Ba4Mg3CoF16 (Cm) | r²SCAN | maximum atom-resolved spin moment: 2.770 μB
ordered In0.5Ga0.5N (P-4m2), +4.5% uniaxial strain along [001], other dimensions held | GGA-PBEsol | lowest optical phonon frequency at Γ (imaginary shown as negative): 141.0 1/cm